At the HISS level, H interstitial near the HfO2–Ge(001) interface (0.2 Å into the amorphous HfO2 from interface 1, the upper (001) face of Ge against HfO2, bonded to 1 O at charge +1, bonded to 1 O at charge -1) (remark: one site in one model; shallow levels aren't counted; includes a wider rearrangement of the stack; the H stays a proton, with its electrons on the stack's own atoms) shows a stable charge state at the Ge VBM of 1 e and a stable defect charge at the n-type limit of the Ge gap (EF = E_CBM) of -1 e.